## AlN(10-10), with one F on each top Al and one H on each top N, recoil ejection of Al from the surface, kick along the outward normal to the Al atom, which has 4 Al-N bonds to the surface and lies 2.45 Å below the highest atom, 0.93 nm² cell at 0 K, one trajectory after a recoil of 23.61 eV
r2SCAN molecular dynamics results
magnetic moment from the spin density inside the Al's atomic spheres at a simulation time of 4.21 fs: 0.00 μB
magnetic moment from the spin density inside the Al's atomic spheres at a simulation time of 8.71 fs: 0.00 μB
magnetic moment from the spin density inside the Al's atomic spheres at a simulation time of 12.7 fs: 0.00 μB
magnetic moment from the spin density inside the Al's atomic spheres at a simulation time of 17.81 fs: 0.00 μB
magnetic moment from the spin density inside the Al's atomic spheres at a simulation time of 23.41 fs: 0.12 μB
magnetic moment from the spin density inside the Al's atomic spheres at a simulation time of 28.55 fs: 0.20 μB